Q: What does PBE+D3(BJ) give for a two-dimensional crystal of Y<sub>2</sub>C<sub>2</sub>IBr in Cm, monoclinic (number of layers: 2)?
A: The mean distance to the nearest neighbour is 2.210 Å, the height between the outermost atoms is 16.91 Å and the mean spacing of the layers is 10.10 Å.